Calculated properties

With HSE03, we obtain for the (100) surface of Ba2AgSbO6 in I4/m (11.2 Å film) a conduction band minimum below the vacuum level of 5.05 eV.
Calculations on the (001) surface plane of RhSSb in #198 (12.0 Å film) with sX-LDA yield a conduction band minimum below the vacuum level of 4.80 eV.
Calculations on a sheet of PtPd3Se8 in C2/m (1 layer) with HSE06+D3(BJ) (remark: doubtful: this k-mesh is coarse for a metal) yield a conduction band minimum below the vacuum level of 4.73 eV.
With DFT (PBEsol), we obtain for the (001) surface of monoclinic ZrO2 in P21/c (7.8 Å film) a conduction band minimum below the vacuum level of 3.31 eV. Experimentally, ZrO2 (phase not stated) has an electron affinity of 2.5 eV.
With DFT-LDA, we obtain for the (10-11) surface plane of Ag2SrTe2 in #164 (3.5 Å film) a conduction band minimum below the vacuum level of 3.36 eV.
Calculations on the (100) surface plane of InN3Sc2 in #129 (8.0 Å film) with hybrid DFT (HSE06) yield a conduction band minimum below the vacuum level of 3.42 eV.
Calculations on a sheet of Hf2Se6Sn with sX-LDA yield a conduction band minimum below the vacuum level of 5.92 eV.
Calculations on the (110) surface plane of Rb2Te5 in #12 (20.2 Å film) with rMS-RPBEl yield a conduction band minimum below the vacuum level of 2.58 eV.